According to r²SCAN, Ta2W2B [Cmcm] has a ρ of 17.06 g cm⁻³, a crystal binding energy relative to isolated atoms of 8.02 eV/atom and a DOS at E$_{F}$ of 0.326 per eV per atom.
According to Boltzmann equation in r2SCAN, Cd$_{4}$SnAs$_{2}$Se$_{3}$ [I$\bar{4}$m2] (temperature: 300) has a lattice thermal conductivity (κ$_{xx}$ + κ$_{yy}$ + κ$_{zz}$)/3 at 300 K (r2SCAN, BTE) of 5.34 W m⁻¹ K⁻¹, a r2SCAN BTE phonon thermal conductivity κ$_{ph}$ in the direction of poorest heat conduction at 300 K of 4.27 W m⁻¹ K⁻¹, a κ$_{L}$ anisotropy (max/min) at 300 K from the r²SCAN phonon BTE of 1.38, a mean fractional phonon linewidth ⟨Γ/ω⟩ at T = 300 K from r²SCAN of 2.3 % and a fractional contribution of intermode tunnelling to κ$_{ph}$ at T = 300 K from the phonon Boltzmann equation in r2SCAN of 2.18 %.
According to Boltzmann equation in the hybrid HSE06, Li$_{2}$CuTaSe$_{4}$ [P$\bar{4}$2m] (temperature: 300) has a direction-averaged lattice thermal conductivity κ$_{lat}$ at 300 K from the HSE06 phonon BTE of 3.79 W m⁻¹ K⁻¹, a κ$_{L}$ along the lowest-κ$_{L}$ direction (HSE06, 300 K) of 2.35 W m⁻¹ K⁻¹, a κ$_{L}$,max/κ$_{L}$,min (HSE06, 300 K) of 2.8, a mean relative phonon linewidth at 300 K (HSE06) of 2.5 % and a relative coherence contribution to the lattice thermal conductivity at 300 K (BTE, HSE06) of 1.64 %.
According to r2SCAN+rVV10, Tl$_{4}$SnTe$_{2}$Se [I4/mcm] has a shear modulus μ of 15 GPa and a Young's modulus of 39 GPa.
At the r2SCAN+U level, Fe$_{4}$B$_{6}$O$_{13}$ [Cc] shows a net spin moment of 0.00 μB per atom.
According to r²SCAN, Hf$_{2}$GeN$_{4}$ [Fd$\bar{3}$m] has a shear modulus μ of 140 GPa and a Young's modulus of 348 GPa.
At the Boltzmann equation in PET-MAD, on a structure that the potential relaxed and DFT didn't, with Al's mass set to 58.9 level, GaAlO$_{3}$ [C2/m] (temperature: 300, mass of: Al, mass: 58.9) shows a relative coherence contribution to the lattice thermal conductivity at 300 K (BTE, machine-learned potential, mass of one element modified) of 1.34 %, a MLP-BTE ratio of four-phonon to total scattering for heat-conducting modes at T = 300 K, with the mass of one atomic species altered of 4.0 %, a κ-weighted median phonon MFP at 300 K with mass substitution on one element (Boltzmann transport, ML force field) of 67.5 nm, an a-axis lattice thermal conductivity at 300 K (BTE, machine-learned potential, atomic mass of one element modified) of 17.74 W m⁻¹ K⁻¹, a b-axis lattice thermal conductivity κ$_{lat}$ at 300 K with mass substitution on one element (machine-learned interatomic potential, phonon BTE) of 27.52 W m⁻¹ K⁻¹ and a MLIP-based κ$_{ph}$ parallel to c at 300 K from the Peierls–Boltzmann equation, with one element assigned a different atomic mass of 21.74 W m⁻¹ K⁻¹.
At the r2SCAN+rVV10 level, TlBi [P4/mmm] shows a charge-current spin polarization P$_{j}$ (majority spin positive) of 0.00 %, a root mean square Fermi velocity of 10.39 10⁵ m/s, a smallest unscreened plasma frequency for any polarisation direction of 5.50 eV, a resistivity × mean free path (ρλ) of 12.1 10⁻¹⁶ Ω m², a resistivity–mean free path product along the most favorable axis of 10.6 10⁻¹⁶ Ω m² and a resistivity scaling figure of merit ρ$_{0}$ × λ (worst axis) of 17.4 10⁻¹⁶ Ω m².
According to r²SCAN, the (011) surface of In3Te2S [Imm2] has a surface energy per unit area of 0.18 J/m2.
According to r²SCAN, BeZnSb$_{4}$ [P4$_{1}$] has a ρ of 5.39 g cm⁻³, an E$_{hull}$ (compound itself excluded from the hull) of 23 meV/atom and a crystal binding energy relative to isolated atoms of 2.61 eV/atom.
At the r²SCAN level, AcRh$_{3}$O$_{6}$ [C2/m] (temperature: 300) shows a lattice thermal conductivity along [001] at 300 K obtained by solving the BTE with r2SCAN force constants of 10.30 W m⁻¹ K⁻¹.
At the anisotropic Eliashberg theory in PBEsol level, B19 MoRh shows a superconducting transition temperature from anisotropic Eliashberg theory of 2.0 K. Measurements on MoRh (phase not stated) find a superconducting temperature of 1.97 K.